Computed values

We ran DFT (PBE) on a 2D slab of Ba4ZrSn3P4Cl4 (remark: doubtful: it includes the strain energy of another functional's geometry) and found that its mixing enthalpy ΔH_mix with respect to BaSnPCl and BaZrPCl in the same 2D structure is 10.36 meV/atom.
We ran PET-OMat-S (machine-learned potential) on Al4PN2As (Amm2, no. 38) and found that its mixing energy relative to Al4P3As and Al4N3As in the Amm2 structure is 70.80 meV/atom.
We ran revPBE+D3(BJ) on Sn substituting for Al in SrAl2Si2 (P-3m1, no. 164) (1 in every 12 substituted) (remark: doubtful: it includes the strain energy of another functional's geometry) and found that its energy of substitution is 0.50 eV.
We ran DFT (PBE) on Zr substituting for Ti (10-fold site) in Ti2Pt2GeSi (R3m) (under -0.8% of biaxial strain in the (0001) plane ({111} on the underlying cubic axes), 1 in 8) and found that its length of lattice vector a is 4.168 Å, its lattice parameter c is 20.91 Å, its average distance from the dopant site to its 10 nearest neighbors is 2.854 Å and its relative change in mean atomic volume is 0.857 %.